First-principles data

The initial uptake of dichlorobis(cyclopentadienyl)hafnium after the inhibitor acetylacetone (enol) (100 Pa; a full layer wherever it stays) on clean Cu(111) compared with amorphous HfO$_2$ with an OH density of 6.7 nm⁻² (partial pressure of the precursor: 10 Pa) was studied in transition-state theory on rev-vdW-DF2//r²SCAN+rVV10 (no better than guessing on published processes) (remark: this method missed its lab check on sticking probabilities; first steps on ideal surfaces, not a film's selectivity; one patch of a glass that a learned potential made; the limits are for a further step that takes 1 s or no time; this approach missed its lab check on selectivity; uptake on Cu(111) may be too low; uptake on HfO2 is rough), where its log10 uptake-rate ratio, Cu(111) over HfO$_2$, at 150 °C (lower bound) equals 14.1, its log10 uptake-rate ratio, Cu(111) over HfO$_2$, at 250 °C (lower bound) equals 9.8, its upper limit of log10(R_Cu(111)/R_HfO$_2$) for uptake at 150 °C equals 21.0 and its upper limit of log10(R_Cu(111)/R_HfO$_2$) for uptake at 250 °C equals 16.8.